Calculated properties

Crystal	Space group	Case	Method	Remark	Density of states within about 0.4 eV of the Fermi level [states/eV per atom]
tetragonal zirconium trialuminide	-	neutral C in an interstitial position, supercell size: 40 atoms	GGA-PBEsol	-	0.283
HfZr2TaS8	-	Y-on-Zr substitution (site 1 of 2) in a sheet, 1-in-4 replacement	GGA-PBEsol	-	0.194
PbSi11	P3m1	B substituting for Si (site 5 of 11), 1 in 44	GGA-PBEsol	-	0.085
ScNbS2Se2	P3m1	-	DFT-LDA	doubtful	0.723